Simulation summary

crystal  space group  theory  DOS within ~0.4 eV of EF [states/eV per atom]
Zr3O  R-3c  mBEEF  0.537